| Compound | Space group | System | Functional | Remark | Result |
|---|---|---|---|---|---|
| L21 CrFe2Al | - | - | DFT (LDA) | - | largest atomic spin magnetic moment 0.630 μB |
| ordered InSb0.75As0.25 | Amm2 | - | PBE+SOC | - | calculated E_g 0.00 eV |
| ordered W0.25Mo0.75S0.75Te1.25 | Pm | +1.6% biaxial strain in the (001) plane | HSE06@PBE | - | calculated lowest direct bandgap 1.300 eV |
| CsPbBrCl2 perovskite | P4/mmm | +0.75% uniaxial strain along [001] | DFT-PBEsol | - | average electron effective mass 0.20 m_0 |
| Ba3Ti2SnO9 | Cmm2 | -1.2% uniaxial strain along [010] | DFT-r2SCAN | - | atomic volume 13.3 Å^3/atom |
| Pd3Nb2Se8 | Pbam | - | DFT-PBEsol | - | average electron effective mass 0.49 m_0 |
| α-FeF3 | - | +1.12% shear strain between [11-20] and [1-100] | PBEsol+U | - | net magnetization 0.00 μB/atom |
| Pb2ZrTiO6 | R3m | -0.5% biaxial strain in the (0001) plane | DFT-r2SCAN | - | directionally averaged hole effective mass (harmonic mean) 0.659 m_0; elastic strain energy 0.636 meV per atom; average of the two in-plane principal stresses (tension taken as positive) -1.518 GPa |
| ordered CdS0.25Se0.25Te0.5 | Pm | - | SevenNet-0 (machine-learned potential) | without LO-TO splitting | highest optical phonon frequency at Γ 226 cm⁻¹ |
| Mg2TiGeO6 | R3 | +1.6% biaxial strain in the (0001) plane | DFT-PBE | doubtful | directionally averaged hole effective mass (harmonic mean) 1.242 m_0 |
| Nb4Sb2O | P-6m2 | - | MACE-MPA-0 (machine-learned potential) | doubtful: it relaxed to a cell whose proportions differ from the given one's by over 8% | lowest zone-center optical phonon frequency (negative if imaginary) -51.92 cm⁻¹ |
| CdZn3Se4 | P-43m | on the lattice of CdZn3S4 | GLLB-SC | - | directionally averaged hole effective mass (harmonic mean) 0.296 m_0 |